formula, space group, theory, remark, energy of mixing from TiRuRhAl and TiRuIrAl in the F-43m structure [meV/atom]
Ti3Ru3IrRh2Al3, #44, LAK, doubtful: it includes the strain energy of another functional's geometry, 0.740